Ge(100)-(2×1) slab with one H per dimer atom, after 4.7 HCl molecules per nm² are adsorbed, removal of one surface atom as GeCl4(g), 1.28 nm² slab cell / RPBE//r2SCAN+rVV10 (remark: not checked against measurements; a rebuilt layer, which a real surface needn't reach; an upper bound) / removal energy (at the easiest site found, with any ligands taken from the surface) 1.46 eV